Simulation summary

Task: estimate the r²SCAN on r²SCAN+rVV10 geometries result for an O atom (in Cl3HHfLaO2; bonded to H and La; accepting an H bond from O) of the adsorbed product of the step La-O-H* + HfCl4 → La-O-HfCl3* + HCl (earlier: LaCp3 binds at O-H and loses Cp as CpH, then H2O replaces the grafted group's Cp with OH, releasing CpH (twice)) on α-cristobalite SiO$_2$ (101) with silanol number α$_{OH}$ = 4.9 nm⁻² (single silanols) (surface coverage 0.61 nm⁻²) (remark: the product may have lower forms).
Answer: ground-state q$_{Bader}$(O) -1.34 e, net Bader charge of the core-ionized oxygen atom, core-hole charge included -0.77 e and Bader electron gain ΔN of the adsorbate in response to core ionization (overestimates the transferred charge) 0.16

Q: What does r²SCAN on r²SCAN+rVV10 geometries give for an O atom (bonded to Ru, and to Hf of the surface; one of 2 alike) of intact adsorbed RuO4 on hydroxylated ($\bar{1}$11) face of monoclinic-phase HfO$_2$ bearing 2.3 terminal and 2.3 bridging OH groups per square nanometer (surface coverage 0.76 nm⁻²) (remark: less sure, as electrons probably drifted into a level that the hole pulls down)?
A: The net Bader charge of the core-ionized oxygen atom, core-hole charge included is -0.60 e and the Bader electron gain ΔN of the adsorbate in response to core ionization (overestimates the transferred charge) is 0.48.

Q: What does r²SCAN on r²SCAN+rVV10 geometries give for a surface O atom (bonded to C of the adsorbate; 3.5 Å above the adsorbate-free surface's top heavy atom) beside reacted CF2 (split into CO (with O from the slab, on Mg) and 2 × F (on Mg)) on clean MgO(100) surface (surface coverage 0.71 nm⁻²) (remark: other products may be lower; less sure, as electrons probably drifted into a level that the hole pulls down)?
A: The net Bader charge of the core-ionized oxygen atom, core-hole charge included is -0.65 e.

Q: What does r2SCAN give for the complex formed by interstitial H and a C substitutional on O (H$_{i}$–C$_{O}$) in corundum (aluminum(III) oxide) (charge state +3)?
A: The net atomic charge from Bader analysis for one O atom 3.3 Å from the center of the defect is -1.68 e.

Q: What does r2SCAN give for a vacancy of O next to a vacancy of O in Si2N2O in Cmc21 (charge -2, atom: O with 2 Si at 1.63 Å, 3.4 Å from the defect) (remark: the vacancy's electrons may be shared out unevenly)?
A: The O Bader charge q (ground state) is -1.64 e and the Δq$_{Bader}$(O) relative to the pristine bulk is 0.00 e.

Task: estimate the r²SCAN on r²SCAN+rVV10 geometries result for a surface O atom (bonded to Zr, and to Si of the adsorbate; accepting an H bond from O; 0.4 Å above the adsorbate-free surface's top heavy atom) beside the adsorbed product of the step O-H* + SiCl4 → O-SiCl3* + HCl on hydroxylated m-ZrO$_2$($\bar{1}$11) at a bridging OH coverage of 4.5 nm⁻² (surface coverage 0.75 nm⁻²) (remark: the product may have lower forms).
Answer: ground-state q$_{Bader}$(O) -1.50 e and net Bader charge of the core-ionized oxygen atom, core-hole charge included -0.87 e

Q: What does r2SCAN give for the complex formed by the Ga self-interstitial and a Mg substitutional on Ga (Ga$_{i}$–Mg$_{Ga}$) in β-gallium sesquioxide (+2 charge state, on two gallium sites, the first with 4 oxygen neighbors at 1.84–1.87 Å, the second with 6 at 1.94–2.07 Å)?
A: The O Bader charge (mean of 2 atoms, 3.2 Å from defect centre) is -1.36 e, the O Bader charge (mean of 2 atoms, 3.3 Å from defect centre) is -1.31 e, the net atomic charge from Bader analysis for one O atom 4.1 Å from the center of the defect is -1.33 e, the net atomic charge from Bader analysis for one Ga atom 4.2 Å from the center of the defect is 1.87 e and the net atomic charge from Bader analysis for one O atom 4.2 Å from the center of the defect is -1.37 e.

Q: What does r²SCAN on r²SCAN+rVV10 geometries give for an O atom (in ClMoO2; bonded to Mo) of the adsorbed product of the step O-H* + MoO2Cl2 → O-MoO2Cl* + HCl on hydroxylated hexagonal La2O3(0001), with 10.0 OH per nm² (coverage 0.83 per nm²) (remark: one of several forms of this termination; the surface is metastable, as it has a lower form; the product may have lower forms)?
A: The ground-state q$_{Bader}$(O) is -0.85 e.

Q: What does r2SCAN give for interstitial H (H$_{i}$) in bixbyite diindium trioxide (charge +1, atom: O with 1 H at 0.99 Å, 4 In at 2.24 to 2.68 Å and 1 O at 2.60 Å, 1.0 Å from the defect)?
A: The O Bader charge q (ground state) is -1.35 e and the Δq$_{Bader}$(O) relative to the pristine bulk is -0.06 e.

Q: What does r²SCAN on r²SCAN+rVV10 geometries give for an O atom (in C2H5O3Zn; bonded to H and O; accepting an H bond from O, donating an H bond to O) of the adsorbed product of the step O-ZnEt* + O3 → O-Zn(CH2CH2-OOOH)* (earlier: ZnEt2 binds at O-H and loses Et as C2H6) on hydroxylated wurtzite ZnO(0001) (5.6 bridging OH/nm²) (surface coverage 0.92 nm⁻²) (remark: the slab has an unscreened polarization field; the product may have lower forms; less sure, as electrons probably drifted into a level that the hole pulls down)?
A: The net Bader charge of the core-ionized oxygen atom, core-hole charge included is -0.40 e and the Bader electron gain ΔN of the adsorbate in response to core ionization (overestimates the transferred charge) is 0.23.

Task: estimate the r2SCAN result for the complex formed by the O self-interstitial and an Al substitutional on Zn (O$_{i}$–Al$_{Zn}$) in indium gallium zinc oxide in P2/m (Ga and Zn ordered in rows, charge +1, on the O site with 2 Ga at 1.89 to 1.90 Å and 2 Zn at 1.99 to 2.34 Å, atom: O with 1 O at 1.46 Å, 1 Ga at 1.87 Å and 1 Al at 1.91 Å, part of the defect).
Answer: O Bader charge q (ground state) -0.78 e

Task: estimate the r2SCAN result for a P substitutional on Si (PSi) in zircon-type hafnium(IV) silicate (charge state +1).
Answer: O Bader charge (mean of 4 atoms, 1.5 Å from defect centre) -1.48 e, Hf Bader charge (mean of 2 atoms, 3.0 Å from defect centre) 2.74 e, O Bader charge (mean of 4 atoms, 3.3 Å from defect centre) -1.48 e, O Bader charge (mean of 5 atoms, 3.5 Å from defect centre) -1.48 e, net atomic charge from Bader analysis for one Si atom 3.6 Å from the center of the defect 3.19 e and Hf Bader charge (mean of 2 atoms, 3.7 Å from defect centre) 2.74 e

Task: estimate the r²SCAN on r²SCAN+rVV10 geometries result for a surface O atom (bonded to H and Si, and to B of the adsorbate; level with the adsorbate-free surface's top heavy atom) beside intact adsorbed BH3 on OH- and H-passivated Si(100)-2×1 (one of each per dimer, OH lining one side of the row and H the other) (surface coverage 0.85 nm⁻²).
Answer: ground-state q$_{Bader}$(O) -1.50 e and net Bader charge of the core-ionized oxygen atom, core-hole charge included -0.92 e

Task: estimate the r2SCAN result for the complex formed by a Nb substitutional on Sn and an Al substitutional on Sn (NbSn–AlSn) in rutile tin(IV) oxide (charge state 0).
Answer: O Bader charge (mean of 2 atoms, 1.3 Å from defect centre) -1.28 e, O Bader charge (mean of 2 atoms, 2.4 Å from defect centre) -1.36 e, O Bader charge (mean of 2 atoms, 2.6 Å from defect centre) -1.26 e, O Bader charge (mean of 2 atoms, 3.3 Å from defect centre) -1.38 e, O Bader charge (mean of 2 atoms, 3.5 Å from defect centre) -1.27 e and net atomic charge from Bader analysis for one O atom 4.0 Å from the center of the defect -1.29 e

Task: estimate the r²SCAN on r²SCAN+rVV10 geometries result for a surface O atom (bonded to 3 Ir, and to Zr of the adsorbate; 0.1 Å above the adsorbate-free surface's top heavy atom) beside intact adsorbed ZrCl4 on 0.25 ML O(fcc)/Ir(111)-(2×2) (surface coverage 0.98 nm⁻²).
Answer: ground-state q$_{Bader}$(O) -0.99 e and net Bader charge of the core-ionized oxygen atom, core-hole charge included -0.72 e

Task: estimate the r2SCAN result for the complex formed by an O substitutional on N and a C substitutional on Si (ON–CSi) in beta-trisilicon tetranitride (charge -1, on the N site with 3 Si at 1.73 to 1.74 Å, atom: O with 2 Si at 1.63 to 1.64 Å, part of the defect).
Answer: O Bader charge q (ground state) -1.63 e